thortveitite-type Ca2As2O7 [C2/m]
functional: r²SCAN+rVV10
bulk elastic modulus: 91 GPa